Computed values

With GAM, we obtain for Pd2CuSn4 (R-3m, #166) an average DOS within approximately ±0.2 eV of the Fermi level of 0.406 states/eV per atom.
With GFN1-xTB (tight binding), we obtain for Ge4Si3C (R3m, #160) (biaxially strained by +1.5% in the (11-20) plane) an average DOS within approximately ±0.2 eV of the Fermi level of 0.115 states/eV per atom, an energy relative to the unstrained structure of 2.804 meV/atom and a mean in-plane stress (negative in compression) of 1.449 GPa.
Calculations on PbAs (P63/mmc) with HSE06 yield an average DOS within approximately ±0.2 eV of the Fermi level of 0.323 states/eV per atom and an avg. Fermi velocity vF of 8.854 10⁵ m/s.
With AM05, we obtain for RuPt4NiGe4 (Amm2) an average DOS within approximately ±0.2 eV of the Fermi level of 0.513 states/eV per atom.
With r2SCAN, we obtain for CaAgGa3 (I-4m2, #119) an average DOS within approximately ±0.2 eV of the Fermi level of 0.321 states/eV per atom, a Voigt–Reuss–Hill shear modulus of 28.84 GPa, a Young's modulus E in the Hill approximation of 75.58 GPa, an elastic stiffness c11 of 104.3 GPa, an elastic stiffness c12 of 29.96 GPa and an elastic stiffness c13 of 55.74 GPa.
With LDA, we obtain for Cu2CdSnSeTe3 (Cm, #8) (under uniaxial strain of -2% in the [100] direction) an average DOS within approximately ±0.2 eV of the Fermi level of 0.070 states/eV per atom.
With GAM, we obtain for Ta4InSnC2 (P-6m2, #187) an average DOS within approximately ±0.2 eV of the Fermi level of 0.450 states/eV per atom.
Calculations on Pd2B (Pnnm, #58) (+2.25% biaxial strain parallel to (001), zero out-of-plane strain) with GAM yield an average DOS within approximately ±0.2 eV of the Fermi level of 0.296 states/eV per atom.
With LDA, we obtain for rock-salt cadmium telluride (+1.5% biaxial strain parallel to (110), zero out-of-plane strain) an average DOS within approximately ±0.2 eV of the Fermi level of 0.528 states/eV per atom and an avg. Fermi velocity vF of 5.490 10⁵ m/s.
With SG4, we obtain for aluminum arsenide (Cmcm, #63) an average DOS within approximately ±0.2 eV of the Fermi level of 0.401 states/eV per atom.
Calculations on IrAl8 (I4/mmm, #139) (biaxially strained by -2.25% in the (110) plane) with rev-vdW-DF2 yield an average DOS within approximately ±0.2 eV of the Fermi level of 0.416 states/eV per atom.
Calculations on In3Se4 (R-3m, #166) (under an applied pressure of 3 GPa) with LDA yield an average DOS within approximately ±0.2 eV of the Fermi level of 0.161 states/eV per atom.
With r2SCAN, we obtain for NbMoS4 (R3m, #160) ([11-20]–[1-100] shear strain: +4.5%) an average DOS within approximately ±0.2 eV of the Fermi level of 0.432 states/eV per atom.
With PBEsol, we obtain for PtPd2Al (Fmmm) an average DOS within approximately ±0.2 eV of the Fermi level of 0.568 states/eV per atom.
Calculations on V3Ru3Ga2 (R3m, #160) with r2SCAN+SOC (remark: doubtful: the average over energy may be far from the value at the Fermi level itself, and can even change the other way) yield an average DOS within approximately ±0.2 eV of the Fermi level of 0.557 states/eV per atom.
Calculations on CuFe2Se4 (C2/m, #12) with PBEsol+SOC yield an average DOS within approximately ±0.2 eV of the Fermi level of 0.613 states/eV per atom, a largest local magnetic moment (spin contribution) of 0.821 μ_B and a maximum magnitude of the site-projected orbital moment of 0.022 μ_B.